First-principles data

GeBi2Te4 (R-3m), atomically thin sheet, 1 layer thick | LDA | ionisation energy 5.27 eV